[r2SCAN + T-matrix and Boltzmann transport] beta-SiC, Cu on the C site, defect charge +2, spin moment 1 μB, phonon-electron scattering not included (remark: this method missed its lab check on dopants that give free carriers; the defect's scattering is probably a little low; leaves out scattering by the defect's spin or reorientation; may not be converged in the phonon mesh; rough, as its electronic state depends on the k-points): lattice thermal conductivity at 300 K for a defect concentration of 1 × 10¹⁷ cm⁻³ = 500 W/m-K, kL (300 K, defect conc. 1e18 cm⁻³) = 467 W/m-K, kL (300 K, defect conc. 1e19 cm⁻³) = 337 W/m-K, lattice thermal conductivity at 300 K for a defect concentration of 1 × 10²⁰ cm⁻³ = 142 W/m-K
[PBEsol (partly with r2SCAN force constants) + T-matrix and Boltzmann transport] ZnInGaO4 (space group R3m), V on In's site, ordered model, charge +1, 1 unpaired electron, no free-carrier scattering, 1e20 defects/cm³ (remark: the same calculation in r2SCAN missed its lab check on dopants that give free carriers; the defect's scattering is probably a little low; leaves out scattering by the defect's spin or reorientation; the change in the bonds probably reaches beyond the atoms calculated; the real, disordered material conducts heat much less well; sensitive to a small gap between the defect's levels): 300 K lattice thermal conductivity k⊥c = 21.0 W/m-K, lattice thermal conductivity along the c axis at 300 K = 14.7 W/m-K